SrRuTeO6 (P312)
functional: N12
maximum atom-resolved spin moment: 1.414 Bohr magnetons

Au5Al3 (P4/mmm)
functional: MACE-MPA-0 (machine-learned potential)
single-crystal elastic constant C44: 32.00 GPa
ν (Hill average): 0.409
vL (polycrystal): 3.575 km s⁻¹
polycrystalline transverse sound velocity: 1.403 km s⁻¹
elastic Debye temperature θD: 184.9 K

Sn2V2SSe7 (#156)
functional: r2SCAN+D3(BJ)
near-Fermi-level density of states (DOS, window half-width ≈ 0.4 eV): 0.391 states/eV per atom
spin polarisation near the Fermi level: 30.19 %
maximum atom-resolved spin moment: 1.553 Bohr magnetons

In3Al5N7P (#156)
functional: BEEF-vdW
computed VBM–CBM gap: 0.0 eV

Li4In2Al2Se3S5 (P1), +0.5% biaxial strain in the (100) plane
functional: DFT (PBEsol)
remark: doubtful
directional harmonic mean hole mass ⟨1/mh*⟩⁻¹: 0.627 m₀

chalcopyrite copper aluminum diselenide
functional: r2SCAN0
computed Eg (direct): 3.265 eV
measured: band gap = 2.72 eV (298 K, direct)

Hf4GaGeSi2 (P-6m2)
functional: PET-MAD-S 1.6 (machine-learned potential)
average volume per atom: 20 Å^3/atom

MnAu8Cu2 (#12)
functional: hybrid DFT (HSE06)
net spin moment: 0.4 μB/atom